Computed values

formula	symmetry	system	theory	formation enthalpy [eV atom⁻¹]
VTcCl6	P-31m	-	r2SCAN+U	-1.25
NiThSe3	Pnma	-	r²SCAN	-1.35
Tl2Cu2SnSe4	Fmm2	-	r2SCAN+rVV10	-0.37
Na2Ta2V2O11	R-3m	-	r2SCAN+U	-2.68
ZrSb	P213	-	r²SCAN	-0.81
ScNbRu2	Fm-3m	-	GGA-PBE	-0.53
BOBr	I4/m	-	r²SCAN	-1.62
TlFeF4	Ama2	-	GGA-PBE	-2.08
Fe2Ir	P4/nmm	-	r²SCAN	-0.17
PbSeS6	C2	-	GGA-PBE	-0.05
Ag2UCl6	P-3	-	r2SCAN+rVV10	-1.50
Na2Nb4O7(SeO3)4	P-1	-	r2SCAN+rVV10	-2.03
PrB2C2	P4/mbm	-	r²SCAN	-0.48
SrSc2ThO6	I-42m	-	r²SCAN	-3.72
VPSe3 (vanadium phosphorus triselenide)	R-3	-	r2SCAN+rVV10	-0.60
Cs2AgAsI6	Fm-3m	-	r²SCAN	-0.88
Hf3NiIr2Al3	P-62m	-	r²SCAN	-0.91
Na5NiO4	Pmmn	-	r²SCAN	-1.37
CrVO5	Cc	-	r2SCAN+U	-1.91
LiYBiSb	P4/nmm	spin polarization neglected	r²SCAN	-0.84
HgPdO2	C2/m	-	r²SCAN	-0.45
scheelite sodium pertechnetate	-	-	GGA-PBE	-1.68
NaTlF4	I41/amd	-	r²SCAN	-2.38
Na2BeSiO4	Pmn21	-	r²SCAN	-2.59
Li2NiCu3	R-3m	-	r²SCAN	-0.01
Mg4Ni3Zn3	P63/mmc	-	r²SCAN	-0.23
Tl3CoCl5	I4/mcm	-	GGA-PBE	-0.93
Rh3P2	P-4m2	-	r²SCAN	-0.76
(Cl3)(AsF6)	P2/c	-	r2SCAN+D4	-1.53
Ca3MgN	P21/m	-	r²SCAN	-0.53
Rb3GdO3	P213	-	r²SCAN	-1.92
Mn4CrS5	I-4	-	r2SCAN+rVV10	-0.99